Computed values

Measurements on KZnF3 (Pm-3m) find a static permittivity of 8.85. At the r²SCAN level, perovskite KZnF3 in Pm-3m shows a static dielectric constant κ of 8.2. In the lab, CsBr (Pm-3m) shows a static permittivity of 6.67. At the r2SCAN0 level, CsCl-type cesium bromide shows a static dielectric constant κ of 6.9. In experiments on KTaO3 (Pm-3m), the static permittivity is 242 (cubic perovskite, 298 K). According to r²SCAN, perovskite potassium tantalate has a static dielectric constant κ of 404.0. Experiment gives CdIn2S4 (Fd-3m) a static permittivity of 17. According to BLYP, cadmium indium sulfide in Fd$\bar{3}$m has a static dielectric constant κ of 16.2.